Simulation summary

According to transition-state theory on rev-vdW-DF2//r2SCAN+rVV10, the reaction [C2H3O2]* + Hf(NEtMe)4 → NEtMe* + [C2H3O2]Hf(NEtMe)3 (Hf(NEtMe)4 = tetrakis(ethylmethylamido)hafnium) at a full inhibitor layer of acetic acid (bound by AcOH + OH* → C2H3O2* + H2O; 3.4 per nm²) on amorphous SiO₂ with 4.1 OH/nm² (cell footprint 1.45 nm², gas pressure set to 10 Pa) (remark: not checked against measurements; an unconfirmed saddle; one patch of a glass that a learned potential made; the slab has a lower form; with estimated vibrations) has a lg(k/s⁻¹) for the reaction starting from the adsorbed state, 250 °C of 5.0.